CaZr$_{2}$TeO$_{8}$ (Cmmm), nitrogen at the oxygen position (N$_\text{O}$), site 4j at 0 0.28 0.5
functional: r²SCAN with HSE06 band edges
number of unpaired electrons in the +1 charge state: 2
number of unpaired electrons in the 0 charge state: 1
number of unpaired electrons in the -1 charge state: 0.00

PbSe2 (Pa-3), (110) surface, ending in Se over Pb (out of Pb2Se2) and Se, from the bulk band edges
functional: HSE
EA: 3.62 eV